Simulation summary

thermal ALD of Mo on Mo(321) from MoO2Br2, then Al(CH3)3, doses: 10 Pa for 2 s then 100 Pa for 10 s, with 5 s purges | a mean-field microkinetic model on r²SCAN+rVV10//rev-vdW-DF2 (worse than guessing on published processes) (remark: this model missed its lab check; every site acts as a step edge in the model; saturation is unsure, as dense layers rebuild the surface; no growth of Mo, with solid C favoured; that may be false, as this functional puts deposition too far uphill; not yet steady) | net Mo atom uptake per ALD cycle at 200 °C 0.022 atoms/nm²
α-cristobalite SiO2(101) with 4.9 single silanols per nm², Mo atom (bonded to O and 4 Cl, and to O of the surface) of intact adsorbed MoOCl4, coverage 0.61 per nm² | r²SCAN on r²SCAN+rVV10 geometries | Bader charge on Mo in the ground state 2.41 e
reaction 11 Al(CH3CH(CH2)CH3)3(g) + 2 Rh(C2H4)2Cp(g) → Rh2Al9(s) + 2 AlCp(g) + 33 CH3C(CH2)CH3(g) + 4 C2H4(g) + 33/2 H2(g) | ωB97M-V with measured sublimation enthalpies and rev-vdW-DF2's formation energy of the solid (remark: this method missed its lab check) | reaction enthalpy at 298 K 18.14 eV
the gas-phase dissociative ionization e⁻ + V(OH)4 → V(OH)3 + OH⁺ + 2 e⁻ | CCSD(T)//ωB97X-D3(BJ) (remark: not checked against measurements; some of this molecule's thresholds have a large triples correction) | thermodynamic threshold energy at 0 K 16.97 eV